First-principles data

With ωB97M-V/SMD//B3LYP-D4, we obtain for the transition state in the aqueous cleavage of the Al-N bond of AlCl2(H2O)-NH2 (a cluster model of AlN) by water (3 further explicit waters, in pure water, hydrolysis; at this point: Al-N breaks) a Wiberg bond index of the Al–N bond to the leaving group of 0.11, an intrinsic atomic orbital (IAO) charge on the Al center of 1.22 e and a partial charge on the leaving nitrogen from intrinsic atomic orbital analysis of -0.84 e.